First-principles data

When LiMg₄Ru₂H₁₃ in P6₃/mmc, no. 194 is calculated with r²SCAN+rVV10, the calculated density is 3.10 g/cm³, the signed distance to the hull of all other phases (positive above) is 3 meV per atom and the cohesive energy is 3.05 eV/atom.
We ran DFT-r2SCAN on Ba₃PbRuO₆ in R3̄c, no. 167 and found that its calculated density is 7.28 g/cm³, its signed distance to the hull of all other phases (positive above) is 39 meV per atom and its cohesive energy is 5.12 eV/atom.
We ran DFT-r2SCAN on BaWC₂ in Pnma, no. 62 and found that its calculated density is 7.25 g/cm³, its signed distance to the hull of all other phases (positive above) is 176 meV per atom, its cohesive energy is 6.28 eV/atom and its N(EF) is 0.04 per eV per atom.
When LaBiTe in P4/nmm, no. 129 is calculated with r²SCAN+rVV10, the calculated density is 8.09 g/cm³, the signed distance to the hull of all other phases (positive above) is -89 meV per atom, the cohesive energy is 4.53 eV/atom and the N(EF) is 0.14 per eV per atom.
We ran r²SCAN+D4 on HgS in P63/mmc and found that its calculated density is 7.58 g/cm³ and its N(EF) is 0.012 per eV per atom. Experimentally, HgS (P3121) has a density of 8.09 g/cm³ (vermilion).
We ran DFT-r2SCAN on Nb₃S₄ in P6₃/m, no. 176 and found that its calculated density is 4.95 g/cm³, its signed distance to the hull of all other phases (positive above) is -21 meV per atom, its cohesive energy is 5.75 eV/atom and its N(EF) is 0.48 per eV per atom.
We ran r²SCAN+rVV10 on Zn₂TiSnN₄ in Pmn2₁, no. 31 and found that its calculated density is 5.83 g/cm³, its signed distance to the hull of all other phases (positive above) is 14 meV per atom and its cohesive energy is 4.48 eV/atom.
We ran DFT-PBEsol on ScBeB in P6₃/mmc, no. 194 and found that its calculated density is 3.17 g/cm³, its signed distance to the hull of all other phases (positive above) is 140 meV per atom and its N(EF) is 0.40 per eV per atom.
When Zr₄VSi₃ in I4/mcm, no. 140 is calculated with DFT-r2SCAN, the calculated density is 5.73 g/cm³, the cohesive energy is 6.00 eV/atom and the N(EF) is 0.58 per eV per atom.
We ran DFT-r2SCAN on Zr₆ON₂ in Pnnm, no. 58 and found that its calculated density is 6.77 g/cm³, its signed distance to the hull of all other phases (positive above) is 35 meV per atom, its cohesive energy is 6.72 eV/atom and its N(EF) is 0.70 per eV per atom.
We ran DFT-r2SCAN on Ti₂MoB in Cmcm, no. 63 and found that its calculated density is 6.30 g/cm³, its signed distance to the hull of all other phases (positive above) is 74 meV per atom, its cohesive energy is 5.73 eV/atom and its N(EF) is 0.83 per eV per atom.
We ran DFT-r2SCAN on Y₃InRh₄O₁₂ in R3, no. 146 and found that its calculated density is 6.92 g/cm³, its signed distance to the hull of all other phases (positive above) is 74 meV per atom and its cohesive energy is 5.61 eV/atom.